DFT results

Al on Ga's site next to a vacancy of Ga in beta-Ga2O3 in C2/m (in the lowest form on its migration path) was studied in r2SCAN (remark: depends on the cell's size; a rival form or path lies close; not checked against measurements), where its lowest eigenvalue of the elastic dipole tensor in charge state -3, with the Fermi level at the VBM (positive for lattice expansion) equals -10.4 eV, its intermediate principal double-force moment of the defect (elastic dipole, positive = expansive), charge -3, Fermi level at the top of the valence band equals 4.9 eV and its largest principal elastic dipole component, q = -3, Fermi level referenced to and set at the VBM (positive sign for lattice dilation) equals 7.0 eV.
The band of the scissor of AsH2 bonded to Si (one mode per cell) at the reacting site after the step AsH3(g) → AsH2* + H* (at two bonded surface atoms (bare Si and bare Si)) on otherwise H-covered Si(110) (1.3 nm² cell) was studied in rev-vdW-DF2 (remark: not checked against measurements; the product may have lower forms), where its IR intensity per cell from the dynamic dipole normal to the surface equals 0.0 km/mol.
platinum cobaltate delafossite (geometry optimized at the r²SCAN level) was studied in r2SCAN, where its ρ₀λ product along a (constant mean free path approximation) equals 14.7 ×10⁻¹⁶ Ω m², its resistivity–mean free path product for transport along c, constant-λ approximation equals 34800 ×10⁻¹⁶ Ω m² and its resistivity × mean free path (constant MFP, based on direction-averaged conductivity) equals 22.1 ×10⁻¹⁶ Ω m².
single Ta atom on Se-deficient freestanding monolayer 1T-HfSe$_2$, with a closest pair of Se atoms removed from the top and bottom surfaces was studied in r2SCAN+rVV10 (remark: not checked against measurements; the empty opening is metastable), where its trans-sheet penetration energy barrier measured from the as-landed position equals 1.31 eV.
Within harmonic transition-state theory on RPBE//rev-vdW-DF2, AlH$_2$Br(ads) → AlH$_2$(ads) + Br(ads) on Al-terminated Al$_3$Ta(110) is found to have a log₁₀ of the forward rate constant k$_f$ (s⁻¹) at 200 °C of 6.9, a log₁₀ of the forward rate constant k$_f$ (s⁻¹) at 300 °C of 8.0, a log₁₀ of the forward rate constant k$_f$ (s⁻¹) at 400 °C of 8.7, a log10 of the reverse reaction rate per site in s⁻¹ at unit coverages and 300 °C of 11.3 and a log10 of the reaction probability per incident gas molecule at 300 °C of 0.0.
a single gas-phase pair of neutral Zr and Cs atoms (lowest-energy state found, with respect to the isolated atoms) was studied in scalar-relativistic PBE0 (remark: not checked against measurements), where its energy relative to the separated atoms at R = 1.4 Å equals 63.22 eV, its energy relative to the separated atoms at R = 1.5 Å equals 43.75 eV, its energy relative to the separated atoms at R = 1.6 Å equals 30.31 eV, its energy relative to the separated atoms at R = 1.8 Å equals 14.11 eV, its energy relative to the separated atoms at R = 2 Å equals 6.244 eV and its energy relative to the separated atoms at R = 2.2 Å equals 2.512 eV.
Within r2SCAN+rVV10 on r2SCAN geometries, an additional silver atom in the amorphous As$_2$Se$_3$ matrix (ensemble mean over amorphous models, lowest-energy site in each) (remark: not checked against measurements; a learned potential made the glass; the guest binds to a flaw of the glass in some cells) is found to have an E(1+/1-) - E$_{VBM}$ of 0.69 eV.
Within PBEsol ΔSCF on r2SCAN+rVV10 geometries, a surface N atom (bonded to 2 H and Si, and to In of the adsorbate; donating an H bond to N; level with the adsorbate-free surface's top heavy atom; one of 2 alike) beside the adsorbed product of the step N-InMe2* + NH3 → N-InMe(NH2)* + CH4 (earlier: InMe3 binds at N-H and loses Me as CH4) on NH$_2$/NH-terminated β-Si$_3$N$_4$(0001) with 6.0 NH$_2$ nm⁻² and 6.0 NH nm⁻² (adsorbed at a surface density of 0.67 × 10¹⁴ per cm²) (remark: its lab check passed, but had no case like this; the product may have lower forms) is found to have an E$_B$(N 1s) (adsorbate-free surface E$_{vac}$ = 0, calibrated to one experimental line) of 402.70 eV and a N 1s binding energy shift relative to the substrate peak of 2.15 eV.
Within RPBE//r2SCAN+rVV10, the reaction HF(g) → HF(surface, split or whole) on rearranged form of amorphous SiO2 with F, after adsorbing 5.5 HF per nm² (1.45 nm² cell) (remark: not checked against measurements; a rebuilt layer, which a real surface needn't reach; one patch of a glass that a learned potential made) is found to have an average reaction energy from zero to this coverage of -0.55 eV and a ΔE$_r$ averaged over the coverage interval starting at 4.1 nm⁻² and ending at this coverage of -0.71 eV.
Within PBEsol, wurtzite GaN with Zr on 18.8% of the cation sites and compensating vacancies on 6.25% of the cation sites (stress-free, one quasi-random Ga36Zr9N48 cell, single domain) (remark: the same calculation in r2SCAN+rVV10 missed its lab check) is found to have a d33 of 3.8 pm/V, a d31 of -1.4 pm/V, a d15 of -5.6 pm/V and a substrate-clamped piezoelectric response d33,f along c of 2.85 pm/V.
α-PbO2-type TiO2 with 4 F for O and 1 Ti vacancy in 8 formula units (lowest arrangement found, stress-free) was studied in LDA (remark: the same calculation in r2SCAN+rVV10 missed its lab check; these methods wrongly put other TiO2 phases below rutile; the α-PbO2-type cell's phonons weren't tested), where its total energy referenced to the rutile polymorph equals 3.6 meV per formula unit.
Ni substituting for Si at the (112)[1-10] symmetric tilt grain boundary in C11b MoSi2 (one solute atom per 0.82 nm²) was studied in PBEsol (remark: not checked against measurements; the solute relaxes over 1 Å off that site), where its energy change on moving the solute from a substitutional site in bulk MoSi$_2$ to the most stable segregation site equals -1.15 eV.
A C atom (bonded to 3 Si at 1.86 to 1.88 Å and 1 Al at 2.12 Å; 2.9 Å from the defect's centre; 0.8 Å into the 4H-SiC from the interface at the C face (000-1) of 4H-SiC) at a C dangling bond (backed by three Si) (charge -1; 0.9 Å into the 4H-SiC from the interface at the C face (000-1) of 4H-SiC) in a stack of Al$_2$O$_3$ film on (0001)-oriented 4H-SiC was studied in HSE06 ΔSCF (remark: atoms' shifts narrowly missed their lab check; one small model of the interface), where its ΔE$_B$(C 1s) relative to the mean E$_B$ inside the 4H-SiC without the defect equals -0.72 eV.
regular aluminum-oxygen bond near the interface of amorphous Al$_2$O$_3$ on amorphous InGaZn$_4$O$_7$ (1.3 Å into the amorphous Al2O3 from interface 2, total charge 0, reaction: Al-O + H2 → Al-H + H-O) was studied in HISS (remark: one path at one site in one model; not checked against measurements), where its reaction energy ΔE$_r$ (E$_{FS}$ − E$_{IS}$) equals 2.02 eV.
Within r2SCAN-D4//ωB97X-D3(BJ), gaseous SiMe3I (name: iodotrimethylsilane) (remark: not checked against measurements) is found to have a vertical ionisation energy (VIE) of 8.96 eV and an IE_ad of 8.75 eV.
The intrinsic stacking fault on (111) in cubic zinc selenide in #216 (normal strain of +3% across the plane (positive = tensile), σ$_⊥$ held at the resulting value and its work included) was studied in HSE06 on r2SCAN geometries (remark: not checked against measurements), where its fault energy per unit area equals 8.7 mJ/m².
Within HSE06, the chlorine–hydrogen complex (Cl$_\text{C}$–H$_\text{i}$) in 4H-silicon carbide (4H polytype, charge +1, spin 1/2, on the quasi-cubic site of C, about C1 symmetry, nucleus: Si with 4 C at 1.88 to 1.89 Å, 4.88 Å from the atom with the most spin) (remark: the isotropic part lacks core polarization) is found to have an eigenvalue of A(²⁹Si) closest to zero of -32.0 MHz, a ²⁹Si A-tensor principal component of second-largest magnitude of -32.2 MHz and a ²⁹Si HF tensor principal value A$_{ii}$ (largest in magnitude) of -35.6 MHz.
Within r2SCAN on HSE06 geometries, interstitial Au in monoclinic HfO2 in P21/c (charge +2, spin 1/2, about Ci symmetry) (remark: this charge is never the stable one) is found to have a summed spin population Σρ(Au) of 0.43 electrons, a summed spin population Σρ(Hf) of -0.01 electrons and a summed spin population Σρ(O) of 0.58 electrons.
Within rev-vdW-DF2, substitutional Pt on one Si site 0.5 Å below the Si-terminated (112) surface of tetragonal WSi$_2$ is found to have a Pt height above the topmost atoms of the clean surface of -0.15 angstrom, an off-center displacement of Pt of 0.38 angstrom, a shortest Pt–Si distance of 2.37 angstrom, a shortest Pt–W distance of 2.79 angstrom, a Bader charge of the platinum atom of -1.10 e and a maximum relaxation distance of any host atom of 0.35 angstrom.
a freestanding (100) film of orthorhombic TiO$_2$ (brookite, space group Pbca) with a thickness of 6 cation layers (planes indexed using lattice constants 9.2, 5.4, 5.1 Å, after adsorption of 1 NH$_3$ on each face of the 28 Å² cell) was studied in r2SCAN+rVV10, where its reaction energy per NH$_3$ taken up by the bare film (negative if exothermic) equals -1.539 eV.
the second transition state in the aqueous oxidation of the Si-Si bond of SiH2(OH)-SiH(SiH3)2 (a cluster model of silicon) by H2O2 (3 further explicit waters, etchant at 1 mol/L, multistep oxidation; at this point: 2 H transfers) was studied in B3LYP-D4/C-PCM, where its Si-Si bond distance (bond to the leaving group) equals 2.359 angstrom and its magnitude of the unstable-mode frequency equals 454 cm-1.
Within r2SCAN, an O atom (neighbours Ga at 1.81 Å (which has 4 O), Zn at 1.91 Å (4 O), In at 2.13 Å (5 O); 2.66 Å from the defect) at interstitial H (charge -1; as H on metal; nearest metals In at 1.8 Å, Zn at 2.7 Å, Zn at 2.7 Å, Ga at 2.9 Å and Ga at 3.3 Å) in amorphous InGaZnO4 of low density (5.24 g/cm³) (remark: not checked against measurements; a learned potential made the glass; usually not the lowest form at this charge; without the cell's charged background, about 0.2 eV higher per unit of positive charge; with the core hole its sign may differ) is found to have an initial-state O 1s core-level shift (CLS) from the mean O binding energy in the defect-free film of -0.52 eV and an initial-state O 1s core-level binding energy shift relative to the same atom in the defect-free structure of -0.70 eV.
an additional copper atom in the amorphous ZrO$_2$ matrix (q = +2, cell-to-cell mean) was studied in HSE06 on r2SCAN geometries (remark: not checked against measurements; a learned potential made the glass), where its diffusion barrier for 10 Å of travel starting at the global-minimum site equals 2.84 eV.
one Li atom on free-standing pristine monolayer 1H-MoS2 was studied in rev-vdW-DF2 on r2SCAN+rVV10 geometries (remark: not checked against measurements), where its trans-sheet penetration energy barrier measured from the as-landed position equals 4.39 eV.
Within detailed balance with unit sticking on optB88-vdW//rev-vdW-DF2, AlFI$_2$ adsorbed on IrAl(110) exposing both Al and Ir atoms (remark: the same calculation in rev-vdW-DF2 missed its lab check on binding energies; some starts fell apart, so it may be short-lived) is found to have a log10(k$_{des}$/s⁻¹) at 200 °C of -14.8, a log10(k$_{des}$/s⁻¹) at 300 °C of -9.2 and a log10(k$_{des}$/s⁻¹) at 400 °C of -5.4.
the aqueous cleavage of the Al-O bond of [Al(OH)3-OSi(OH)3]⁻ (a cluster model of a silicate of Al) by H3PO4 (3 further explicit waters, etchant at 1 mol/L, an alternative to the lowest path found, a path on which the metal first binds the new group) was studied in ωB97M-V/C-PCM//B3LYP-D4 (remark: this method missed its lab check; the metal has fewer neighbors than in many solids, so may react far more easily than its film; the metal may hold too few waters; ωB97M-V's barriers on metals are below measured ones; forms with a further bridge, which can be much lower, were left out), where its Gibbs free energy barrier at 25 °C (largest rise from the reactants or any preceding minimum) equals 59.0 kJ mol⁻¹.
Within ωB97M-V//ωB97X-D3(BJ), the gas-phase dissociative electron attachment e⁻ + Ag(MeCp) → Ag + MeCp⁻ (remark: not checked against measurements) is found to have a 0 K thermochemical limit for the reaction of -0.17 eV.
Within PBEsol on r2SCAN+rVV10 geometries, the 8-formula-unit anatase TiO$_2$ supercell with 3 Te substituted for Ti (single SQS, zero stress, space group P1, ideal anatase axes with a ≤ b) (remark: not checked against measurements; the anatase cell is partly reconstructed) is found to have an avg. Te Born effective charge (BEC, aa component) of 4.50 e, a mean Born effective charge Z*$_{bb}$ of Te of 4.36 e, a site-averaged BEC of Te along c of 5.88 e, an avg. Ti Born effective charge (BEC, aa component) of 5.56 e, a mean Born effective charge Z*$_{bb}$ of Ti of 5.54 e and a site-averaged BEC of Ti along c of 5.41 e.
Within rev-vdW-DF2 with HSE06 band edges, carbon-site chlorine (ClC) in monoclinic boron carbide in #8 (Wyckoff site 2a, coordination number 4 with B ligands, mean distance 1.56 Å, each chemical potential equal to the energy per atom of the pure element) (remark: not converged with the cell's size; not checked against measurements) is found to have a defect formation energy with E$_F$ halfway between the VBM and CBM of 6.31 eV and a ground-state defect charge for E$_F$ − E$_V$ = E$_g$/2 of 1 e.
The reaction Ta(NMe2)5 → C10H29N5Ta* + H* (by C-H scission; Ta(NMe2)5 = pentakis(dimethylamido)tantalum) at a full inhibitor layer of butanethiol (bound by BuSH → C4H9S* + ½ H2; 6.1 per nm²) on bare Cu(111) (1.48 nm² cell, gas at 10 Pa) was studied in transition-state theory on rev-vdW-DF2//r2SCAN+rVV10 (remark: not checked against measurements; a surface atom is drawn up, over an unknown barrier; from a constrained structure, not a true saddle; with estimated vibrations), where its log10 k$_{fwd}$ (k$_{fwd}$ in s⁻¹, adsorbed reactant) at 250 °C equals -35.1.
Cl atom elimination from SiCl$_2$Br$_2$ upon gas-phase electron capture to leave the SiClBr$_2$⁻ anion was studied in CCSD(T)//ωB97X-D3(BJ) (remark: not checked against measurements), where its 0 K thermochemical limit for the reaction equals 1.49 eV.
Within HSE06 on r2SCAN geometries, Cr on Ga's site at the Ga core of the 90° Shockley partial in cubic gallium arsenide in #216 (Burgers vector 1/6⟨112⟩, line along ⟨110⟩, glide plane (111), core structure: glide set, with the double-period reconstruction, one defect per 16.0 Å of line) (remark: not checked against measurements) is found to have a lowest-formation-energy charge state in the dislocation core, E$_F$ at midgap of 1 e, a stable q (bulk site, E$_F$ − E$_V$ = E$_g$/2) of -1 e, a charge transition level ε(+1/0) in the bulk, relative to the VBM of 0.09 eV and a charge transition level ε(0/-1) in the bulk, relative to the VBM of 0.62 eV.